When GaHTe (Cm) is calculated with HSE06, the calculated lowest direct bandgap is 2.55 eV, the calculated energy gap including spin-orbit interaction is 1.83 eV and the calculated spin-orbit-corrected direct band-gap energy is 2.38 eV.
We ran GW (G₀W₀@r2SCAN) on Mg2HgTe3 (Cc) and found that its calculated lowest direct bandgap is 2.51 eV, its Z factor at the valence band edge is 0.77, its quasiparticle weight at the conduction band minimum is 0.79, its calculated energy gap including spin-orbit interaction is 2.27 eV and its calculated spin-orbit-corrected direct band-gap energy is 2.27 eV.
When Rb2HoTmSe4 (P2/m) is calculated with HSE06 (remark: 4f levels left out), the calculated lowest direct bandgap is 2.73 eV.
We ran HSE06 on Tl2BiW3O12 (R-3m) and found that its calculated lowest direct bandgap is 2.06 eV.
When LaInS3 (P2_1/m) is calculated with HSE06, the calculated lowest direct bandgap is 2.35 eV and the calculated energy gap including spin-orbit interaction is 2.00 eV.
We ran HSE06 on NaPa2WO8 (Cmmm) and found that its calculated lowest direct bandgap is 1.30 eV.
We ran HSE06 on Li3Ce2YSe6 (C2/m) and found that its calculated lowest direct bandgap is 2.92 eV.
When Ca2P2S6 (P2_1/c) is calculated with HSE06, the calculated lowest direct bandgap is 4.26 eV and the calculated energy gap including spin-orbit interaction is 4.22 eV.
We ran HSE06 on Ti4SnTe8 (F-43m) and found that its calculated lowest direct bandgap is 0.21 eV.
We ran HSE06 on CoGaRhS4 (P4_122) and found that its calculated lowest direct bandgap is 0.81 eV.
When GaGeBr (Cmcm) is calculated with HSE06, the calculated lowest direct bandgap is 0.93 eV and the calculated energy gap including spin-orbit interaction is 0.93 eV.
When sodium dihydrogen phosphide (C2/c) is calculated with HSE06, the calculated lowest direct bandgap is 3.22 eV and the calculated energy gap including spin-orbit interaction is 3.09 eV.
We ran HSE06 on Cs4OBr2 (I4/mmm) and found that its calculated lowest direct bandgap is 1.76 eV and its calculated energy gap including spin-orbit interaction is 1.75 eV.
When C17H13F4NO (P-1) is calculated with HSE06, the calculated lowest direct bandgap is 3.60 eV and the calculated energy gap including spin-orbit interaction is 3.60 eV.
When Nb9O21(PO4) (C2) is calculated with HSE06, the calculated lowest direct bandgap is 3.89 eV and the calculated energy gap including spin-orbit interaction is 3.70 eV.
We ran r2SCAN+U on ErCu(TeO3)2Cl (P2_1/c) (remark: 4f levels left out) and found that its calculated lowest direct bandgap is 2.43 eV.
We ran r2SCAN+rVV10 on Tb7NiI12 (R-3) (remark: 4f levels left out) and found that its calculated lowest direct bandgap is 0.25 eV.
We ran HSE06 on CaNiF4 (C2/c) and found that its calculated lowest direct bandgap is 5.79 eV.
When Ca5Co2Sc2O12 (C2) is calculated with HSE06, the calculated lowest direct bandgap is 3.15 eV.
When Cs3In3(PO4)4 (C2/c) is calculated with HSE06, the calculated lowest direct bandgap is 5.21 eV and the calculated energy gap including spin-orbit interaction is 5.19 eV.
We ran r2SCAN+rVV10 on Li2YScTe4 (P2/m) and found that its calculated lowest direct bandgap is 0.99 eV and its calculated energy gap including spin-orbit interaction is 0.70 eV.
We ran GW (G₀W₀@r2SCAN) on MgZn2N2 (P-3m1) and found that its calculated lowest direct bandgap is 1.55 eV, its Z factor at the valence band edge is 0.75, its quasiparticle weight at the conduction band minimum is 0.79, its calculated energy gap including spin-orbit interaction is 1.54 eV and its calculated spin-orbit-corrected direct band-gap energy is 1.54 eV.
When C5H10N2S5 (P-1) is calculated with r2SCAN+rVV10, the calculated lowest direct bandgap is 3.29 eV.
When MgZnMn2O6 (R3) is calculated with HSE06, the calculated lowest direct bandgap is 3.62 eV.
When melilite-type Ba2CdGe2O7 is calculated with HSE06, the calculated lowest direct bandgap is 4.76 eV and the calculated energy gap including spin-orbit interaction is 4.61 eV.
We ran HSE06 on orthorhombic strontium uranate and found that its calculated lowest direct bandgap is 4.04 eV, its calculated energy gap including spin-orbit interaction is 3.47 eV and its calculated spin-orbit-corrected direct band-gap energy is 3.47 eV.
When Ra2CoNbO6 (I4/mmm) is calculated with HSE06, the calculated lowest direct bandgap is 2.50 eV and the calculated energy gap including spin-orbit interaction is 2.41 eV.
We ran HSE06 on zinc azide (C2) and found that its calculated lowest direct bandgap is 5.01 eV and its calculated energy gap including spin-orbit interaction is 4.98 eV.
When La2Hf2O5Se2 (I4/mmm) is calculated with HSE06, the calculated lowest direct bandgap is 2.77 eV, the calculated energy gap including spin-orbit interaction is 2.60 eV and the calculated spin-orbit-corrected direct band-gap energy is 2.60 eV.
When ordered RuAs0.5P1.5 (Pm) is calculated with HSE06, the calculated lowest direct bandgap is 1.63 eV and the calculated energy gap including spin-orbit interaction is 0.83 eV.
We ran HSE06 on K3Y2TiS6 (C2/m) and found that its calculated lowest direct bandgap is 2.25 eV.
When C9H10N4O (P-1) is calculated with HSE06, the calculated lowest direct bandgap is 4.56 eV and the calculated energy gap including spin-orbit interaction is 4.48 eV.